Hf4Ru (space group I4/m, no. 87), under 6 GPa by r²SCAN -> lowest optical phonon frequency at Γ (imaginary shown as negative) 61.06 1/cm
Bi2GeSnTe5 (space group R3m, no. 160) by r2SCAN+rVV10 -> average volume per atom 33.0 Å³/atom